Calculated properties

crystal, symmetry, theory, result
K3Cu2CoF9, No. 123, r²SCAN+U, size of the Co NMR quadrupolar coupling CQ 95.6 MHz; highest ν_NQR(Co) 20.5 MHz
TaNbC, No. 156, r2SCAN meta-GGA, size of the Nb NMR quadrupolar coupling CQ 25.4 MHz; highest ν_NQR(Nb) 4.23 MHz; principal EFG component Vzz at the C site 0.00 ×10²¹ V/m²
SrMoO4, No. 14, r2SCAN meta-GGA, size of the Mo NMR quadrupolar coupling CQ 3.91 MHz; highest ν_NQR(Mo) 1.05 MHz
Cs2TcI2Br4, No. 139, r²SCAN+rVV10, size of the Tc NMR quadrupolar coupling CQ 3.17 MHz; highest ν_NQR(Tc) 0.528 MHz; principal EFG component Vzz at the I site 49.6 ×10²¹ V/m²; I-site field-gradient asymmetry parameter 0.00; size of the I NMR quadrupolar coupling CQ 825 MHz; highest ν_NQR(I) 247 MHz